Computed values

r²SCAN predicts that an O atom (bonded to 3 Ga; 3.29 Å from the defect) at interstitial H (charge -1; as H on metal; nearest metals Ga at 1.6 Å, Ga at 1.8 Å, Ga at 3.3 Å, Ga at 3.3 Å and Ga at 3.4 Å) in amorphous Ga2O3 (remark: not checked against measurements; a learned potential made the glass; usually not the lowest form at this charge; without the cell's charged background, about 0.2 eV higher per unit of positive charge; with the core hole its sign may differ) has an initial-state O 1s core-level shift (CLS) from the mean O binding energy in the defect-free film of -0.33 eV and an initial-state oxygen 1s core-electron binding energy minus that of the same atom without the defect of -0.48 eV. PBE0-D3(BJ)/SMD//B3LYP-D4 predicts that Ga-Sb bond breaking by H2O in the water-solvated GaCl2(H2O)-SbH2 cluster model of GaSb (hydrolyzed in pure water, 3 more waters included explicitly) (remark: this method missed its lab check; no saddle was found, so a constrained structure stands in for it; includes the metal's uptake of water; the metal may hold too few waters) has a Gibbs free energy of TS2 (Ga–Sb bond cleavage) relative to the separated reactants at 25 °C of 75.0 kJ mol⁻¹. optB88-vdW//rev-vdW-DF2 gives the reaction CH3CHCH3* → CH3CHCH2* + H* on N/Ti-terminated TiN(100) (remark: not checked against measurements) a ΔE of reaction with adsorbates at infinite separation of 0.70 eV. r²SCAN predicts that an O atom (bonded to 3 Ga; 3.11 Å from the defect) at an O vacancy holding two H (charge 0; as two H on metals; the missing O was bonded to 2 Ga and 1 Zn; nearest metals Ga at 1.7 Å, Ga at 1.9 Å, Zn at 2.0 Å, Ga at 3.0 Å and Ga at 3.2 Å) in amorphous gallium zinc oxide with an atomic Ga:Zn ratio of 5:1 (remark: such values missed their lab check; a learned potential made the glass) has a nuclear quadrupole coupling constant C_Q of ¹⁷O of 4.27 MHz and an electric field gradient asymmetry parameter of 0.42. r²SCAN + SOC + Boltzmann transport gives rock-salt LuS in Fm-3m (remark: the same calculation in r2SCAN missed its lab check; the phonons aren't converged) an intrinsic (phonon-limited) resistivity ρ at 295 K of 27.8 μΩ cm and an intrinsic (phonon-limited) resistivity ρ at 373 K of 35.3 μΩ cm. r²SCAN+rVV10//rev-vdW-DF2 gives the reaction PF3* → PF2* + F* on Ni/Si-terminated NiSi(010) (axes b < a < c) (remark: not checked against measurements) a ΔE of reaction with adsorbates at infinite separation of -1.21 eV. r²SCAN gives cubic ZnTe in F-43m (under uniaxial tension along [100], all other stress components relaxed) (remark: on a k-mesh that may miss the band edges) a theoretical energy gap E_g at tensile strain ε = 0% of 1.78 eV, a theoretical energy gap E_g at tensile strain ε = 1% of 1.74 eV, a theoretical energy gap E_g at tensile strain ε = 2.5% of 1.69 eV, a theoretical energy gap E_g at tensile strain ε = 5% of 1.58 eV, a theoretical energy gap E_g at tensile strain ε = 7.5% of 1.45 eV and a theoretical energy gap E_g at tensile strain ε = 10% of 1.31 eV. rev-vdW-DF2 predicts that CH3CCC(CH3)O* on Al/Rh-terminated RhAl(110) precovered with 5.9 O*/nm² (periodic surface cell of 1.01 square nanometres) (remark: the surface itself rearranges) has a d_min(C–Rh), adsorbate C to surface Rh of 2.09 Å, a d_min(C–Al), adsorbate C to surface Al of 2.19 Å, a d_min(O–Al), adsorbate O to surface Al of 1.81 Å, a maximum C–C bond distance in the adsorbate of 1.50 Å and a carbon–oxygen bond length in the adsorbate of 1.33 Å. HSE predicts that an N dangling bond backed by two Si, with the N replaced by S, near the interface of Si3N4 on polar GaN (2.7 Å into amorphous Si3N4 from interface 1 (Ga face, (0001), of GaN)) (remark: one site in one model) has a total spin magnetisation in charge state +1 of 1 μ_B, a minimum bond length at the S atom (S–Si bond), charge state +1 of 2.095 Å, a q_IAO(S), charge state +1 of -0.17 e and a largest Hirshfeld atomic magnetic moment, on N, in charge state +1 of 0.36 μ_B. r²SCAN with semicore states predicts that a Zn atom (bonded to 4 O at 1.93 to 2.09 Å) in amorphous In-Zn oxide (In:Zn = 1:2) (defect-free, quenched sample 3) (remark: such values missed their lab check; a learned potential made the glass) has a QCC C_Q for Zn-67 of -14.1 MHz. RPBE gives F diffusion along the Σ11 (113)[1-10] symmetric tilt grain boundary in fcc Ir (remark: the same calculation in r2SCAN missed its lab check) a F–V pair migration energy along [1-10] (Ir sites) of 2.06 eV, a F–V pair migration energy along [33-2] (Ir sites) of 2.80 eV, a F interstitial migration barrier along [1-10] of 0.44 eV and a F interstitial migration barrier along [33-2] of 1.32 eV. rev-vdW-DF2 gives Al(CH3)3Cl* → Al(CH3)2Cl* + CH3* on Rh(100) (remark: this method missed its lab check; further bonds break past the saddle) an activation energy (E_a) relative to the adsorbed reactant state of 0.10 eV.